Sr4Ti2MoRuO12 (space group I4/mmm); r²SCAN; alloy formation enthalpy from the P4/mmm parent compounds Sr2TiRuO6 and Sr2TiMoO6: -52.08 meV/atom